{"compound": "tetragonal NiPdSi", "space_group": "P4/nmm", "method": "HSE", "remark": "doubtful: it includes the strain energy of another functional's geometry", "formation energy [eV per atom]": -0.77}
{"compound": "rhombohedral Co₂CrGaO₆", "space_group": "R3", "method": "DFT-LDA", "largest spin moment on one atom [μB]": 2.361}
{"compound": "AmCl2", "space_group": "P21/c", "method": "GGA-PBEsol", "electron effective mass [electron masses]": 0.36}
{"compound": "TiCoPtAl", "space_group": "I-4m2", "method": "GGA-PBEsol", "remark": "without LO-TO splitting", "highest zone-center phonon [cm⁻¹]": 363}
{"compound": "monoclinic Cs₂SrSnGeS₄", "space_group": "Cm", "method": "GGA-PBEsol", "formation energy [eV per atom]": -1.11}
{"compound": "trigonal Ga₆P₂AsSb₃", "space_group": "P3m1", "method": "HSE", "remark": "doubtful: it includes the strain energy of another functional's geometry", "formation energy [eV per atom]": -0.29}
{"compound": "hexagonal LaCuGe", "space_group": "P6̄m2", "system": "+1.5% biaxial strain in the (0001) plane", "method": "vdW-DF3-opt1", "volume [Å³ per atom]": 21.7}
{"compound": "monoclinic Ca₂Ag₂CuNi₇", "space_group": "Pm", "method": "r²SCAN", "volume [Å³ per atom]": 13.9}
{"compound": "trigonal Ca₃FeNb₂O₉", "space_group": "P3̄m1", "system": "at 3 GPa", "method": "MS-B86bl", "remark": "doubtful: the run may have ended in a false, metastable or unconverged electronic or spin state", "density of states within about 0.4 eV of the Fermi level [states/eV per atom]": 0.354, "spin polarisation near the Fermi level [%]": -4.61, "largest spin moment on one atom [μB]": 2.363}
{"compound": "CsRbV2N4", "space_group": "F-43m", "system": "-2.4% biaxial strain in the (001) plane", "method": "HSE", "density [g/cm³]": 4.546, "mean distance to the nearest neighbour [Å]": 2.169, "shortest distance from Cs to its first shell of neighbours [Å]": 3.354, "longest distance from Cs to its first shell of neighbours [Å]": 3.550, "strain normal to the (001) plane [%]": 3.010}
{"compound": "orthorhombic Pb₂MgSe₃", "space_group": "Immm", "method": "EV93", "remark": "doubtful", "electron effective mass [electron masses]": 0.24}
{"compound": "tetragonal SrMg₂Hg₂", "space_group": "I4/mmm", "system": "+1.6% biaxial strain in the (100) plane", "method": "HISS", "remark": "doubtful: the k-mesh, or the interpolation on it, may be too coarse", "density of states within about 0.2 eV of the Fermi level [states/eV per atom]": 0.492, "energy relative to the unstrained cell [meV/atom]": 3.407, "mean in-plane stress, positive in tension [GPa]": 1.144}